First-principles data

Formula	Symmetry	Theory	Remark	Mixing enthalpy with respect to Imm2 Cs2Al2As2O7 and Imm2 Rb2Al2As2O7 [meV atom⁻¹]
CsRbAl2As2O7	Imm2	LDA	doubtful: it includes the strain energy of another functional's geometry	-1.946